Compound, Space group, Method, Result
AgVI3 (silver vanadium iodide), #148, r2SCAN+U+rVV10, in-plane (ab) hole effective mass 2.0 m0; hole eff. mass (c direction) 6.5 m0
C8H8O3S, #14, r2SCAN+rVV10, m_h* at 12° from [10−1] 18 m0; effective mass of holes in the b direction 22 m0
Ba2BiIrO6 (barium bismuth iridium oxide), #2, r²SCAN, effective mass of holes at 24° to the b-axis 1.8 m0; m* of holes at 31° from the normal to (001) 4.5 m0; m_h at 2° to the (100) plane normal 23 m0
TlYMgBr6 (thallium yttrium magnesium bromide), #163, r2SCAN+rVV10, in-plane (ab) hole effective mass 1.1 m0; hole eff. mass (c direction) 0.67 m0
RhSiTe, #14, r²SCAN, effective hole mass along a direction tilted 4° from the c axis 0.24 m0; effective mass of holes in the b direction 0.34 m0; m_h at 4° to the (100) plane normal 0.98 m0
RbVO2(IO3)2, P-1, r²SCAN, m_h* at 8° from [1−10] 7.4 m0; m_h* at 17° from [110] 20 m0
KMoSbO6, Ima2, r²SCAN, effective mass of holes in the a direction 2.1 m0; effective mass of holes in the b direction 2.4 m0; hole eff. mass (c direction) 3.8 m0
Na2PbNpBr8 (sodium lead neptunium bromide), #10, r2SCAN+rVV10, [101] hole mass 0.31 m0; effective mass of holes in the b direction 5.4 m0
C18H14N2O4Zn, #15, r2SCAN+rVV10, [101] hole mass 5.2 m0
(NH4)2C8O4F4, #12, r2SCAN+rVV10, effective mass of holes in the b direction 2.7 m0; effective hole mass along a direction tilted 6° from the c axis 2.9 m0; m_h at 6° to the (100) plane normal 11 m0
gamma-SeO2, Pmc21, r2SCAN+rVV10, hole eff. mass (c direction) 3.7 m0; effective mass of holes in the b direction 4.5 m0; effective mass of holes in the a direction 5.1 m0
NaTlRuF6 (sodium thallium ruthenium fluoride), #149, r²SCAN, in-plane (ab) hole effective mass 15 m0; hole eff. mass (c direction) 10 m0
GdI3 (gadolinium iodide), #148, r2SCAN+rVV10, in-plane (ab) hole effective mass 2.6 m0; hole eff. mass (c direction) 0.52 m0
NaBaScSi2O7, #11, r²SCAN, effective mass of holes in the b direction 1.8 m0; m_h* at 9° from [101] 3.5 m0; m_h* at 6° from [10−1] 5.1 m0
SrSmCuSe2S, #63, r²SCAN, effective mass of holes in the a direction 0.70 m0; effective mass of holes in the b direction 1.3 m0; hole eff. mass (c direction) 1.3 m0
Li2Cr3(P2O7)2, #2, r2SCAN+U, [101] hole mass 23 m0